Pb2CdSnTe4 (lead cadmium tin telluride) (No. 99), V_Cd^0 defect, 32-atom cell, chemical potentials of the pure elements; r2SCAN+SOC (remark: doubtful: it includes the strain energy of another functional's geometry); formation energy 1.24 eV
CoIn2O4 (cobalt indium oxide) (No. 227), V_In^0 defect, 28-atom cell, chemical potentials of the pure elements; HSE06 (remark: doubtful: it includes the strain energy of another functional's geometry); formation energy 6.41 eV